Calculated properties

With BEEF-vdW, we obtain for a neutral vacant Si site (Va_Si) (9-fold site) in tetragonal HfMoSi4 (P4/mmm) (24-atom supercell, elemental reference states) (remark: doubtful: it includes the strain energy of another functional's geometry) a formation energy of 2.05 eV.